Simulation summary

Cu4InSn2Bi (Pmm2) / r2SCAN meta-GGA / density of electronic states g(E) within roughly 0.4 eV on either side of the Fermi level 0.321 states/eV per atom / polycrystalline shear modulus in the Voigt-Reuss-Hill approximation 35.44 GPa / polycrystalline Young's modulus (Hill) 93.29 GPa / alloy formation enthalpy from the Pmm2 parent compounds Cu4Sn3Bi and Cu4In3Bi -10.94 meV/atom / Poisson's ratio (Voigt–Reuss–Hill average) 0.316 / longitudinal wave velocity of the polycrystalline aggregate 3.868 km s⁻¹
Mg3Ag7Ga2 (I4/mmm), neutral V_Ga defect, 24-atom cell / r2SCAN meta-GGA / density of electronic states g(E) within roughly 0.4 eV on either side of the Fermi level 0.273 states/eV per atom
ordered Hf0.25Zr0.75Re2 (P3m1) / r2SCAN meta-GGA / density of electronic states g(E) within roughly 0.4 eV on either side of the Fermi level 0.842 states/eV per atom / alloy formation enthalpy from the P63/mmc parent compounds HfRe2 and ZrRe2 0.289 meV/atom
La3NiAl5 (P31m), Si_Al defect (9-fold site), 1 in 15 / DFT-LDA / density of electronic states g(E) within roughly 0.4 eV on either side of the Fermi level 0.634 states/eV per atom
Mg2NiS3O (Amm2) / PBEsol+U / density of electronic states g(E) within roughly 0.4 eV on either side of the Fermi level 0.290 states/eV per atom
BaCuAs (P6_3/mmc) / HSE06 hybrid DFT / density of electronic states g(E) within roughly 0.4 eV on either side of the Fermi level 0.049 states/eV per atom
Zr2NiAl8 (P4/mmm), Co substituting for Ni, 1 in 4 / mBEEF / density of electronic states g(E) within roughly 0.4 eV on either side of the Fermi level 0.357 states/eV per atom
SrFeN2 (P21/c) / r²SCAN+rVV10 / density of electronic states g(E) within roughly 0.4 eV on either side of the Fermi level 0.561 states/eV per atom
TiMo2Al8 (Cm) / r2SCAN meta-GGA / density of electronic states g(E) within roughly 0.4 eV on either side of the Fermi level 0.404 states/eV per atom
Mo2Rh3Co3 (P-6m2), Au_Co defect, 1 in 9 / r2SCAN meta-GGA / density of electronic states g(E) within roughly 0.4 eV on either side of the Fermi level 0.694 states/eV per atom / spin polarisation of the electronic states near the Fermi level 3.24 % / total magnetic moment per cell 10.79 μ_B / largest local magnetic moment (spin contribution) 1.691 μ_B
TiV6Mo5 (Cmmm) / DFT (PBEsol) / density of electronic states g(E) within roughly 0.4 eV on either side of the Fermi level 1.092 states/eV per atom / polycrystalline shear modulus in the Voigt-Reuss-Hill approximation 40.92 GPa / polycrystalline Young's modulus (Hill) 115.7 GPa / Poisson's ratio (Voigt–Reuss–Hill average) 0.413 / longitudinal wave velocity of the polycrystalline aggregate 5.814 km s⁻¹ / vt (polycrystal) 2.234 km s⁻¹
CaAu2In (Fm-3m), Hg substituting for Au, 1 in 16 / rMS-RPBEl / density of electronic states g(E) within roughly 0.4 eV on either side of the Fermi level 0.357 states/eV per atom
V5S8 (C2/m), Sb substituting for V (site 1 of 3), 1 in 10 / v2-sregTM / density of electronic states g(E) within roughly 0.4 eV on either side of the Fermi level 0.546 states/eV per atom / spin polarisation of the electronic states near the Fermi level 13.95 % / total magnetic moment per cell 2.509 μ_B / largest local magnetic moment (spin contribution) 1.737 μ_B
TaIr (I4_1/amd), Nb_Ta defect, 1 in 18 / r²SCAN+rVV10 / density of electronic states g(E) within roughly 0.4 eV on either side of the Fermi level 0.523 states/eV per atom
Ti9NbZn2 (P4/mmm) / AM05 / density of electronic states g(E) within roughly 0.4 eV on either side of the Fermi level 1.352 states/eV per atom
Zr3CuAl3Si2 (P31m), neutral Si_Al defect, 54-atom cell / r2SCAN meta-GGA / density of electronic states g(E) within roughly 0.4 eV on either side of the Fermi level 0.368 states/eV per atom
Mg3Co4Si4 (I-43m), Zn_Mg defect, 1 in 12 / r²SCAN+SOC / density of electronic states g(E) within roughly 0.4 eV on either side of the Fermi level 0.400 states/eV per atom
TiTaW4 (Cmmm) / GAM / density of electronic states g(E) within roughly 0.4 eV on either side of the Fermi level 0.771 states/eV per atom
HfZrTi2Fe4Ir4Ga4 (I-42m) / DFT (PBEsol) / density of electronic states g(E) within roughly 0.4 eV on either side of the Fermi level 0.351 states/eV per atom / alloy formation enthalpy from the P-4m2 parent compounds HfTiFe2Ir2Ga2 and ZrTiFe2Ir2Ga2 -0.008 meV/atom
Ni5InP (P4/mmm) / DFT (PBEsol) / density of electronic states g(E) within roughly 0.4 eV on either side of the Fermi level 0.420 states/eV per atom
CaPt3P (C2/m), neutral Pt vacancy (12-fold site), 30-atom cell / r2SCAN meta-GGA / density of electronic states g(E) within roughly 0.4 eV on either side of the Fermi level 0.345 states/eV per atom
NbPt2 (Immm) / HSE06 hybrid DFT / density of electronic states g(E) within roughly 0.4 eV on either side of the Fermi level 0.438 states/eV per atom
PtCu3 (Pm-3m), Mn substituting for Pt, 1 in 8 / DFT (PBEsol) / density of electronic states g(E) within roughly 0.4 eV on either side of the Fermi level 0.418 states/eV per atom / spin polarisation of the electronic states near the Fermi level -11.28 % / total magnetic moment per cell 4.522 μ_B / largest local magnetic moment (spin contribution) 3.760 μ_B
Ba3Pd2Ag7 (C2/m) / HSE06 hybrid DFT / density of electronic states g(E) within roughly 0.4 eV on either side of the Fermi level 0.381 states/eV per atom